antiperovskite Sc3InN (Pm-3m); DFT (LDA); density of states within about 0.2 eV of the Fermi level 0.438 states/eV per atom
purple plague (gold dialuminide) (Fm-3m); RPBE; density of states within about 0.2 eV of the Fermi level 0.299 states/eV per atom; mean Fermi velocity 11.01 10⁵ m/s